DFT results

| formula | symmetry | case | theory | remark | E_vac − E_VBM (DD-RSH-CAM) [eV] | electron affinity (EA) from the DD-RSH-CAM hybrid functional [eV] |
|---|---|---|---|---|---|---|
| Na2Mg(CO3)2 | R-3 | (0001) surface | DD-RSH-CAM, as a correction to r2SCAN+rVV10 | - | 8.19 | -1.85 |
| barium yttrium oxide (0 0 1) surface | No. 62 | - | DD-RSH-CAM, as a correction to r2SCAN+rVV10 | - | 6.58 | 0.43 |
| sodium antimony hexafluoride (1 0 0) surface | No. 225 | - | DD-RSH-CAM, as a correction to r2SCAN+rVV10 | - | 15.88 | 2.15 |
| KSbO2 (0 1 0) surface | No. 15 | - | DD-RSH-CAM, as a correction to r2SCAN+rVV10 | - | 5.17 | 1.23 |
| BaLu2O4 (0 0 1) surface | No. 62 | - | DD-RSH-CAM, as a correction to r2SCAN+rVV10 | about 1.8 eV less on a face of like energy | 6.47 | 0.44 |
| Bi2TeO6 (1 3 1) surface | No. 64 | - | DD-RSH-CAM, as a correction to r2SCAN+rVV10 | about 1.8 eV less on a face of like energy; the crystal distorts in a learned potential | 7.92 | 4.09 |
| BeB2C2 (0 1 0) surface | No. 59 | atoms: as cut | DD-RSH-CAM, as a correction to r2SCAN | - | 3.32 | 2.05 |
| K2GeAs2 (0 1 0) surface | No. 72 | - | DD-RSH-CAM, as a correction to r2SCAN+rVV10 | - | 3.44 | 1.47 |
| wurtzite magnesium selenide (10-10) surface | - | atoms: as cut | DD-RSH-CAM, as a correction to r2SCAN+rVV10 | - | 6.24 | 1.49 |
| Ba2WO5 (0 0 1) surface | No. 62 | - | DD-RSH-CAM, as a correction to r2SCAN+rVV10 | - | 5.49 | 0.02 |
| HgCd2Se2S | Cmc21 | (110) surface | DD-RSH-CAM, as a correction to r2SCAN+rVV10 | - | 6.36 | 4.77 |
| rhombohedral BiAlO3 | R3c | (11-20) surface | DD-RSH-CAM, as a correction to r2SCAN+rVV10 | a learned potential puts a cut that couldn't be used 0.36 J/m² lower | 7.20 | 2.58 |